r2SCAN+rVV10 on rev-vdW-DF2 geometries run on bare RuO2(110) surface, ordered monolayer of the phosphonic acid C18H39O3P (R-PO(OH)2 → RPO3H* + H*, R = octadecyl, H* on a surface anion), 5.1 molecules per nm², 2 per cell (remark: not checked against measurements; r2SCAN+rVV10's magnetism here may be an artefact; not every molecule is bonded to the surface; protons moved, so the layer isn't quite the equation's product; without spin, though the layer may be magnetic) finished: monolayer formation energy per molecule from the uncoated substrate and the vapor (negative values favorable) = -3.94 eV
BEEF-vdW on rev-vdW-DF2 geometries run on pristine (111) facet of Al, ordered monolayer of the alkyne C6H10 (R-C≡CH → RCC* + ½ H2, R = butyl), 3.63 molecules per nm², 1 per cell (remark: not checked against measurements; a thicker slab binds a little more weakly) finished: monolayer formation energy per molecule from the uncoated substrate and the vapor (negative values favorable) = -0.62 eV